TM run on Cu₃MgS₂Te₂ (C2) (remark: doubtful: it includes the strain energy of another functional's geometry) finished: energy of mixing from Cu2STe and Mg2STe in the I-42d structure = 32.90 meV/atom